Calculated properties

formula & space group & case & functional & calculated smallest direct gap [eV] \\
\hline
trigonal BaCdO2 & P3_121 & - & HSE06 & 3.018 \\
orthorhombic Ca4SeTe3 & Cmmm & -1.5% [010] uniaxial strain & MN15-L & 1.832 \\